First-principles data

[r2SCAN] Ba2YAuO6 in Fm-3m, at 300 K: third-order anharmonic force in classically sampled thermal configurations as a percent of the harmonic force = 14, four-phonon percentage of the total scattering rate of heat-carrying phonons = 24, Wigner coherence term as a percentage of total κ_L = 5